Computed values

r2SCANh predicts that AlInB2P4 [Pmm2, no. 25] (at 5 GPa) has a calculated bandgap of 0.98 eV.
PBEsol predicts that BiScO3 [Cc, no. 9] has a calculated bandgap of 2.62 eV.
LAK gives SnPdZr [P6_3mc, no. 186] a density of states N(E) averaged over approximately E_F ± 0.2 eV of 0.245 states/eV per atom.
MS-B86bl predicts that chalcopyrite-type BeSiP2 has a mean atomic volume of 16.9 Å³ per atom.